formula & symmetry & functional & remark & result \\
\hline
orthorhombic Co2PtCu intermetallic & Pmmm & DFT (PBEsol) & - & lowest q = 0 optical phonon frequency ν_opt (minus sign if imaginary) 110.3 cm^-1 \\
orthorhombic Cs3ReO4 (cesium rhenium oxide) & Imm2 & DFT (PBEsol) & - & lowest q = 0 optical phonon frequency ν_opt (minus sign if imaginary) 23.14 cm^-1; average high-frequency dielectric constant 3.615; directionally averaged long-wavelength refractive index 1.901 \\
tetragonal Hf2Fe2In intermetallic & P4/mbm & MACE-MPA-0 (machine-learned potential) & - & lowest q = 0 optical phonon frequency ν_opt (minus sign if imaginary) 69.50 cm^-1 \\
monoclinic CoNb2O6 (cobalt niobate) & C2/m & PET-OMat-S (machine-learned potential) & - & lowest q = 0 optical phonon frequency ν_opt (minus sign if imaginary) -84.15 cm^-1 \\
hexagonal Nb3HfSi2Sn2 & P-6m2 & DFT (PBEsol) & - & lowest q = 0 optical phonon frequency ν_opt (minus sign if imaginary) 48.25 cm^-1 \\
monoclinic C6HI2N3O6 & C2 & SevenNet-l3i5+D3(BJ) (machine-learned potential) & - & lowest q = 0 optical phonon frequency ν_opt (minus sign if imaginary) 28.41 cm^-1 \\
tetragonal RhPtAl2 intermetallic & P4/mmm & vdW-DF & - & lowest q = 0 optical phonon frequency ν_opt (minus sign if imaginary) 57.26 cm^-1 \\
monoclinic AsSbSTe2 & Cm & PET-OMat-S (machine-learned potential) & doubtful: it relaxed to a cell whose proportions differ from the given one's by over 8% & lowest q = 0 optical phonon frequency ν_opt (minus sign if imaginary) 27.29 cm^-1 \\